Calculations on a CaTiO3–CaHfO3 perovskite superlattice with (110) orientation (alternating 1 and 1 cation layers, zero stress, space group P21/c, pseudocubic axes with a ≤ b) with LDA (remark: not checked against measurements) yield a lattice parameter a of 3.846 Å, a b-axis lattice constant of 3.848 Å, a unit-cell dimension c of 3.903 Å, a cell volume per formula unit of 57.74 Å3, an average inter-octahedral bond angle at the shared anions of 147.8 ° and a maximum deviation of the cell angles from 90° of 1.7 °. With LDA, we obtain for layered hexagonal (held flat) GaN with Be on 16.7% of the cation sites and Hf on 16.7% of the cation sites (stress-free, one quasi-random Ga32Be8Hf8N48 cell) (remark: not checked against measurements) a lattice parameter a of 3.276 Å and a cell length c of 4.676 Å. Calculations on a perovskite cell of 8 SrTiO3 units with 4 of its strontium atoms replaced by barium (one quasi-random cell, (110) film at -2% biaxial strain, space group Ama2, pseudocubic axes a ≤ b) with PBEsol (remark: not checked against measurements; for one orientation of the dopants) yield a lattice parameter a of 3.931 Å, a b-axis lattice constant of 3.931 Å, a unit-cell dimension c of 3.862 Å, a cell volume per formula unit of 59.63 Å3, an average inter-octahedral bond angle at the shared anions of 174.1 ° and a maximum deviation of the cell angles from 90° of 2.0 °. Calculations on cubic (zinc blende) Al0.75Sc0.25N with 8.33% cation substitution by Si and 8.33% anion substitution by C (fully relaxed, single Al32Sc12Si4C4N44 SQS) with LDA (remark: not checked against measurements) yield a lattice parameter a of 4.457 Å. Calculations on polar orthorhombic (Pca21) HfO2 with La on 3.12% of the cation sites and H on 1.56% of the anion sites (fully relaxed, single Hf31LaO63H SQS) with LDA (remark: not checked against measurements) yield a lattice parameter a of 5.192 Å, a b lattice parameter of 4.995 Å and a cell length c of 5.015 Å. Calculations on cubic (zinc blende) Al0.75Sc0.25N with 8.33% cation substitution by Be and 8.33% anion substitution by O (fully relaxed, single Al32Sc12Be4N44O4 SQS) with PBEsol (remark: not checked against measurements) yield a lattice parameter a of 4.463 Å. With r2SCAN+rVV10, we obtain for BaTiO3 perovskite with 2 N on O sites and 1 oxygen vacancy per 8 f.u. (most favorable arrangement found, cell and ions relaxed, space group P1, referred to pseudo-cubic axes a ≤ b ≤ c) (remark: not checked against measurements) a lattice parameter a of 3.971 Å, a b-axis lattice constant of 4.027 Å, a unit-cell dimension c of 4.058 Å, a cell volume per formula unit of 64.89 Å3, an average inter-octahedral bond angle at the shared anions of 170.8 ° and a maximum deviation of the cell angles from 90° of 0.2 °. With r2SCAN+rVV10, we obtain for Si/C co-substituted B1-AlN (Si on 4.17% of cation sites, C on 4.17% of anion sites) (fully relaxed, single Al46Si2C2N46 SQS) (remark: not checked against measurements) a lattice parameter a of 4.036 Å.